PBEsol run on AuCl4Li3 [#139] finished: calculated E_gap = 0.00 eV